First-principles data

An O atom (bonded to 1 In, 1 Ga and 1 Zn; 3.15 Å from the defect) at an O vacancy holding one H (charge +1; as H on metal; the missing O was bonded to 2 In and 2 Zn; nearest metals Zn at 1.9 Å, In at 2.0 Å, In at 2.4 Å, Zn at 2.5 Å and Zn at 3.8 Å) in amorphous InGaZnO4 was studied in r2SCAN (remark: not checked against measurements; a learned potential made the glass; without the cell's charged background, about 0.2 eV higher per unit of positive charge; with the core hole its sign may differ), where its initial-state O 1s binding energy relative to the average for oxygen in the defect-free film equals -0.55 eV and its O 1s BE shift (initial state only, same atom, defective minus pristine) equals 0.18 eV. Within PBEsol, cleavage through a sheet of Sc on Co sites in the (0001) plane of Co (P63/mmc) (4.78 Sc per nm² or 1 per 4 primitive cells of the plane, neutral cell, cut between atomic planes 1.98 Å apart, with Sc in the crystal before cleaving) is found to have a net Bader charge of scandium of 1.25 e, a minimum Sc-Co distance of 2.457 Å, a Sc magnetic moment of 0.21 Bohr magnetons and an expansion perpendicular to the sheet of 0.22 Å. niobium disilicide(10-11) surface (P6_422) (outer planes as cut: Nb/NbSi/Si/Si at depths of 0.0/0.6/1.1/1.7 Å) was studied in optB88-vdW//rev-vdW-DF2 (remark: not checked against measurements), where its work function equals 3.73 eV. As measured, NbSi2 (P6222) has a work function of 4.18 eV (298 K). Within r²SCAN molecular dynamics, a recoiling O atom in SiO2 (α-quartz structure, bonded to 2 Si, 180-atom cell at 0 K, kicked about 3° off the line of one of its bonds, away from that neighbour, 43° from pointing at a bonded neighbour, 109° from the c axis, on a line that passes 1.1 Å from the Si atom 1.2 Å ahead) (remark: this method missed its lab check in oxides; from the kinematics of one head-on collision with a free atom) is found to have a minimum xenon ion kinetic energy to reach the recoil threshold for any stable defect of 46.5 eV and a threshold electron energy for any lasting knock-on damage of 118 keV. B-Y co-doped wurtzite AlN with 4.17% B and 4.17% Y on the cation sites (zero stress, one Al44B2Y2N48 special quasirandom structure (SQS)) was studied in r²SCAN+rVV10, where its effective coordination of N atoms equals 3.8 and its average length of bonds to N equals 1.878 Å. Within r2SCAN, a Zn atom (bonded to 4 O; 3.51 Å from the defect) at an O vacancy (charge 0; the missing O was bonded to 1 In and 3 Zn; nearest metals Zn at 1.7 Å, In at 1.9 Å, Zn at 2.1 Å, Zn at 2.4 Å and Zn at 3.2 Å) in a-In-Zn-O (cation ratio In:Zn = 1:3) (remark: not checked against measurements; a learned potential made the glass; it may ionize in a larger cell; with the core hole its sign may differ) is found to have an initial-state Zn 1s binding energy relative to the average for zinc in the defect-free film of -0.32 eV and a Zn 1s BE shift (initial state only, same atom, defective minus pristine) of -0.08 eV. the gas-phase dissociative ionization e⁻ + MeOCH2CH2OMe → CH3OCH2CH2⁺ (rearranged) + OCH3 + 2 e⁻ (parent molecule: 1,2-dimethoxyethane) was studied in r²SCAN-D4//ωB97X-D3(BJ), where its E_th (thermochemical, 0 K) equals 9.25 eV. Within scalar-relativistic r²SCAN, an isolated neutral H–I atom pair (spin treatment: unrestricted, state: lowest found) is found to have a ⟨S²⟩ at 0.05 Å of 0.00, a ⟨S²⟩ at 0.07 Å of 0.00, a ⟨S²⟩ at 0.1 Å of 0.00, a ⟨S²⟩ at 0.125 Å of 0.00, a ⟨S²⟩ at 0.15 Å of 0.00 and a ⟨S²⟩ at 0.2 Å of 0.00.